{"compound": "Zr8C4O", "space_group": "P-4m2", "method": "DFT (r2SCAN)", "maximum phonon wavenumber [1/cm]": 578, "average phonon frequency [1/cm]": 297, "TD derived from the average phonon frequency [K]": 569, "widest phononic band gap [1/cm]": 62, "phonon zero-point energy EZP [meV per atom]": 55.1, "isochoric specific heat capacity (298 K) [J g⁻¹ K⁻¹]": 0.336}
{"compound": "Ba2F2GeS3", "space_group": "Pnma, no. 62", "method": "DFT (r2SCAN)", "highest longitudinal-optic (LO) polar mode frequency [1/cm]": 466}
{"compound": "BaGeO4Sr", "space_group": "P212121, no. 19", "method": "DFT (r2SCAN)", "lattice vibrational free energy at 50 K [meV per atom]": 55, "lattice vibrational free energy at 100 K [meV per atom]": 52, "lattice vibrational free energy at 200 K [meV per atom]": 38, "lattice vibrational free energy at 298 K [meV per atom]": 15, "lattice vibrational free energy at 600 K [meV per atom]": -93, "lattice vibrational free energy at 1000 K [meV per atom]": -292}
{"compound": "calcium pyrotantalate", "space_group": "Cmc21, no. 36", "system": "p-type transport", "method": "HSE06 + spin-orbit coupling", "Seebeck coefficient α for a doping density of 1e+18/cm³ at room temperature [uV/K]": 681, "Seebeck coefficient α for a doping density of 1e+19/cm³ at room temperature [uV/K]": 483, "Seebeck coefficient α for a doping density of 1e+20/cm³ at room temperature [uV/K]": 290, "Seebeck coefficient α for a doping density of 1e+21/cm³ at room temperature [uV/K]": 116}
{"compound": "CaCuAs", "space_group": "P63/mmc", "method": "r²SCAN + spin-orbit coupling", "remark": "The undoped crystal's own electrons and holes change the coefficient by 10 μV/K or more up to 10¹⁹ per cm³ at 300 K, up to 10¹⁹ at 600 K and up to 10²⁰ at 900 K, and the second set's often at heavier doping and lower temperature too. Those values hang on the gap, and on giving electrons and holes the same relaxation time. r2SCAN usually makes a gap too narrow. HSE06 gives these bands a gap of 0.48 eV", "intrinsic Seebeck coefficient along the a axis at room temperature [uV/K]": 115, "intrinsic Seebeck coefficient along the a axis at 600 K [uV/K]": 97, "intrinsic Seebeck coefficient along the a axis at 900 K [uV/K]": 84, "undoped c-axis Seebeck coefficient at room temperature [uV/K]": -184, "undoped c-axis Seebeck coefficient at 600 K [uV/K]": -169, "undoped c-axis Seebeck coefficient at 900 K [uV/K]": -169}
{"compound": "O12Sc6Se", "space_group": "R-3, no. 148", "system": "600 K", "method": "DFT (r2SCAN)", "median mean free path of heat carriers [nm]": 15, "median group velocity vg of the heat carriers [km s⁻¹]": 4.6, "median relaxation time of heat-carrying phonons [ps]": 3.0}
{"compound": "Sr2SnSbAs", "space_group": "P21/m", "method": "r²SCAN+rVV10", "remark": "without LO-TO splitting", "ω_max(Γ) [1/cm]": 196}
{"compound": "Ni2SbSnTi2", "space_group": "I-42d, no. 122", "system": "600 K", "method": "DFT (r2SCAN)", "cutoff frequency for 50% of the phonon heat transport in 100 nm grains [1/cm]": 79, "cutoff frequency for 90% of the phonon heat transport in 100 nm grains [1/cm]": 191}